According to r²SCAN+U, Ca2MnRhO6 (C2/m) has a mean Bader atomic volume of calcium of 11.2 Å3, a mean Bader atomic volume of manganese of 6.6 Å3, a mean Bader atomic volume of rhodium of 10.6 Å3 and a mean Bader atomic volume of oxygen of 11.5 Å3.
According to DFT-r2SCAN, Y3Co2Sn4 (C2/m) has a mean Bader atomic volume of yttrium of 17.1 Å3, a mean Bader atomic volume of cobalt of 16.8 Å3 and a mean Bader atomic volume of tin of 30.2 Å3.
At the DFT-r2SCAN level, AgAuTiZr (P4mm) shows a mean Bader atomic volume of zirconium of 17.0 Å3, a mean Bader atomic volume of titanium of 14.3 Å3, a mean Bader atomic volume of silver of 19.9 Å3 and a mean Bader atomic volume of gold of 22.9 Å3.
At the DFT-r2SCAN level, Al3Pd2Sr (P6/mmm) shows a mean Bader atomic volume of strontium of 17.8 Å3, a mean Bader atomic volume of palladium of 27.8 Å3 and a mean Bader atomic volume of aluminum of 13.1 Å3.
At the r²SCAN+rVV10 level, BaHgSe4Sn (Ama2) shows a mean Bader atomic volume of barium of 27.9 Å3, a mean Bader atomic volume of mercury of 26.1 Å3, a mean Bader atomic volume of tin of 20.1 Å3 and a mean Bader atomic volume of selenium of 35.3 Å3.
According to DFT-r2SCAN, GeV4S8 (F-43m) has a mean Bader atomic volume of germanium of 14.0 Å3, a mean Bader atomic volume of vanadium of 9.4 Å3 and a mean Bader atomic volume of sulfur of 22.9 Å3.
According to r²SCAN+rVV10, Ba11Bi14Cd8 (C2/m) has a mean Bader atomic volume of barium of 30.3 Å3, a mean Bader atomic volume of cadmium of 26.6 Å3 and a mean Bader atomic volume of bismuth of 45.9 Å3.
At the DFT-r2SCAN level, BeH4KNa (P63) shows a mean Bader atomic volume of potassium of 21.9 Å3, a mean Bader atomic volume of sodium of 10.3 Å3, a mean Bader atomic volume of beryllium of 2.3 Å3 and a mean Bader atomic volume of hydrogen of 15.0 Å3.